Computed values

A Zr atom (bonded to 3 N and C, and to 3 Co of the surface) of intact adsorbed ZrCp(NMe2)3 on bare CoSi2(111), ending in a Si-Co-Si trilayer (coverage 0.91 per nm²) was studied in RPBE ΔSCF on r2SCAN+rVV10 geometries (remark: its lab check passed, but had no case like this; partly dissociated, with a bond stretched by over 18%; its calibration, in a metal, may not carry over; less sure for a transition metal in a compound), where its EB(Zr 3d5/2) (EF = 0, calibrated to one experimental line) equals 180.41 eV.
A C atom (in CH3; bonded to 3 H, and to 3 W of the surface) of the adsorbed product of the step InMe3 → InMe2* + Me* on W(110) with half a monolayer of O adsorbed at three-fold hollows in a (2×1) pattern (coverage 0.88 per nm²) was studied in r2SCAN+rVV10 (remark: the product may have lower forms), where its minimum bond distance r_min(C–H) equals 1.10 Å, its length of the longest carbon–hydrogen bond equals 1.11 Å, its distance from C to the nearest surface W atom equals 2.27 Å, its longest C–W(surf) bond length equals 2.65 Å and its height z (z = 0 at the top heavy atom of the adsorbate-free surface) equals 0.7 Å.
Within DD-r2SCAN, W_Hf–V_O in monoclinic HfO₂ (space group P2₁/c) (on the O site with 4 Hf neighbours at a mean 2.20 Å, net spin 2 μB at charge +2 and 1 μB at charge +1, in a metastable form at charge +2) (remark: such values missed their lab check) is found to have a vertical luminescence energy for conduction-band electron capture, initial defect charge +2 of 1.87 eV and a vertical photoionisation energy for electron release from charge state +1 of 4.09 eV.
*CHCHCCH → *CHCCHC + *H over Ir(100) was studied in rev-vdW-DF2, where its C-H separation at the saddle point for the dissociating bond equals 1.49 Å, its magnitude of the imaginary frequency at the transition state in the rigid-slab approximation equals 795 cm-1, its net QTAIM charge on the adsorbate in the transition state equals -0.61 e and its zero-point energy correction to the forward activation energy equals -0.13 eV.
Pd_Ta in Ta₂AlC (space group P6₃/mmc) was studied in PBEsol on r2SCAN geometries (remark: not checked against measurements), where its dissolution energy of Pd with elemental bulk Pd and Ta as reference states equals 1.97 eV.
an isolated Hf adatom on Rh(110) was studied in transition-state theory on RPBE with PBEsol's prefactor (remark: the same calculation in r2SCAN+rVV10 missed its lab check on barriers; the adatom is metastable, as it's lower once it enters or rearranges the surface), where its hop frequency per pathway in the easiest direction at 25 °C equals 3.9e+07 s⁻¹, its hop frequency per pathway in the easiest direction at 100 °C equals 3.1e+08 s⁻¹, its hop frequency per pathway in the easiest direction at 250 °C equals 3.3e+09 s⁻¹ and its hop frequency per pathway in the easiest direction at 400 °C equals 1.2e+10 s⁻¹.
Within PBEsol, a single indium adatom at an A-type step, with its square microfacet, on Pt(111) is found to have a d(Pt)_min at the bottom of the step of 2.73 Å, a Bader net atomic charge at the bottom of the step of 0.74 e and a Hirshfeld local magnetic moment magnitude at the bottom of the step of 0.00 μB.
Within r2SCAN+rVV10, In₀.₅Ga₀.₅As(110) slab, initially bare, with Cl surface coverage of 2.7 atoms per square nanometre (1.46 nm² cell) (remark: a rebuilt layer, which a real surface needn't reach; the alloy is an ordered stand-in) is found to have a total number of ruptured back bonds in the cell of 4.
A recoil event initiated on the aluminum sublattice of AlSb (space group F4̄3m) (bonded to 4 Sb, 144-atom cell at 0 K, kicked along [1 1 0.17], 28° from pointing at a bonded neighbour, on a line that passes 0.5 Å from the Al atom 4.3 Å ahead) was studied in r2SCAN molecular dynamics, where its peak displacement of the struck atom (17.2 eV recoil) equals 7.36 Å.
substitutional Zn on an Al site near the amorphous Al₂O₃/amorphous InGaZn₄O₇ interface (0.9 Å into the amorphous Al2O3 from interface 2, at a site bonded to 5 O) was studied in TASK (remark: one site in one model; involves a charge at which the stack's own anions bond to each other; not converged with the cell's size; the same calculation in HSE06 missed its lab check), where its effective correlation energy U (negative for negative-U behavior), charge state 0 equals 0.59 eV.
interstitial hydrogen near the interface between Al₂O₃ and Ge(001) (0.9 Å into the amorphous Al2O3 from interface 1, the upper (001) face of Ge against Al2O3, bonded to 1 O at charge +1, bonded to 1 O at charge -1) was studied in TASK (remark: one site in one model; includes a wider rearrangement of the stack; the H stays a proton, with its electrons on the stack's own atoms; the same calculation in HSE06 missed its lab check), where its effective correlation energy U (negative for negative-U behavior), charge state 0 equals -0.66 eV.
An O atom (of a hydroxyl; neighbours Zn at 2.06 Å (which has 4 O), In at 2.28 Å (5 O), In at 2.38 Å (5 O); H at 0.981 Å; 0.98 Å from the defect) at interstitial H (charge +1; as a hydroxyl; nearest metals Zn at 2.4 Å, In at 2.7 Å, In at 2.7 Å, Zn at 2.9 Å and Zn at 3.0 Å) in amorphous multicomponent oxide with In, Ga and Zn cations in a mole ratio of 2:1:3 was studied in LAK ΔSCF on r2SCAN geometries (remark: a learned potential made the glass; without the cell's charged background, about 0.2 eV higher per unit of positive charge), where its ΔEB(O 1s) with respect to the pristine-film O average equals 1.63 eV.